We ran hybrid DFT (HSE06) on Hf7PdN8 in Cm (far pair) (remark: doubtful: a label or description may not fit the structure that was computed) and found that its density of states within about 0.4 eV of the Fermi level is 0.179 states/eV per atom.
When Y substituting for W in D019 WIr3 in P63/mmc (25% Y) is calculated with DFT (PBEsol), the density of states within about 0.4 eV of the Fermi level is 0.457 states/eV per atom.
When a neutral gallium-on-gold antisite (site 1 of 3) in Sr2Au4Ga3Al in P-4m2, tetragonal (30-atom supercell) is calculated with r²SCAN+D4, the density of states within about 0.4 eV of the Fermi level is 0.405 states/eV per atom.
We ran OFR2 on In3N2P in Cmc21, orthorhombic and found that its density of states within about 0.4 eV of the Fermi level is 0.062 states/eV per atom.
We ran SCAN+rVV10 on Fe7PdB4 in Amm2, orthorhombic (widely separated impurity pair) and found that its density of states within about 0.4 eV of the Fermi level is 0.461 states/eV per atom, its spin polarisation near the Fermi level is -42.14 %, its net spin moment of the cell is 32.83 μB and its largest spin moment on one atom is 2.630 μB.
When HfZrTa2Se8 in Cm, monoclinic is calculated with r²SCAN+rVV10, the density of states within about 0.4 eV of the Fermi level is 0.385 states/eV per atom.
When rock-salt ScSe in Fm-3m is calculated with SOGGA11, the density of states within about 0.4 eV of the Fermi level is 0.641 states/eV per atom.
When a manganese-on-silicon substitution in Ta2Si in I4/mcm, tetragonal (site fraction 1/8) is calculated with vdW-DF, the density of states within about 0.4 eV of the Fermi level is 0.625 states/eV per atom.
When IrRhCo2 in I-4m2, tetragonal is calculated with DFT (r2SCAN), the density of states within about 0.4 eV of the Fermi level is 1.113 states/eV per atom, the spin polarisation near the Fermi level is -14.70 % and the largest spin moment on one atom is 1.980 μB.
We ran DFT (r2SCAN) on a zinc-on-palladium substitution (site 2 of 7) in Pt3Pd13 in Amm2, orthorhombic (site fraction 1/26) and found that its density of states within about 0.4 eV of the Fermi level is 1.473 states/eV per atom.
When a silicon-on-aluminum substitution (site 1 of 4) in NiCu5Al4 in P3m1, trigonal (3.57% Si doping) is calculated with DFT (PBEsol) (remark: doubtful: differences from other cells or methods may come from unequal k-meshes, smearings or other settings), the density of states within about 0.4 eV of the Fermi level is 0.476 states/eV per atom.
When a bismuth-on-titanium substitution in A15 Ti3Ir in Pm-3n, cubic (site fraction 1/24) is calculated with TM, the density of states within about 0.4 eV of the Fermi level is 1.252 states/eV per atom.
We ran DFT (PBEsol) on a nickel-on-cobalt substitution in LaCoC2 in Amm2, orthorhombic (site fraction 1/8) and found that its density of states within about 0.4 eV of the Fermi level is 0.414 states/eV per atom.
When a tungsten-on-molybdenum substitution in UMoC2 in Pnma, orthorhombic (25% W doping) is calculated with mTASK, the density of states within about 0.4 eV of the Fermi level is 0.827 states/eV per atom.
We ran hybrid DFT (HSE06) on Au2SiSb5Se6 in P1, triclinic (short dopant–dopant distance) and found that its density of states within about 0.4 eV of the Fermi level is 0.278 states/eV per atom.
When La6Ge2Te3S in P-1 is calculated with hybrid DFT (HSE06), the density of states within about 0.4 eV of the Fermi level is 0.311 states/eV per atom.